Calculated properties

Compound, Symmetry, Theory, net magnetic moment μ [μ_B/atom]
Cs2LaLuO4, No. 12, r²SCAN+rVV10, 0.00
CoFe4AlO8, No. 12, r²SCAN+U, 0.29
BaMgMnBi2, Pnma, r2SCAN, 0.00
PbAlO3, R3, r2SCAN, 0.00
Ca2Cu2In, No. 127, r2SCAN, 0.00
K2NaAlH5, No. 12, r2SCAN, 0.00
Co2WSi, No. 8, r2SCAN, 0.27
YNiAl3, No. 62, r2SCAN, 0.00
WTe2, Pa-3, r²SCAN+rVV10, 0.68
LiMn3VN4, No. 215, r²SCAN+rVV10, 0.00
V3Re5B4, No. 6, r2SCAN, 0.00
Lu2TiWO8, No. 3, r²SCANh, 0.00
CsRbCo2O5, No. 146, r2SCAN, 0.00
NbBC, No. 63, r2SCAN, 0.00
Cs5CrS4, No. 137, PBE, 0.00
K3MgCo2F9, No. 123, r²SCAN+U, 0.00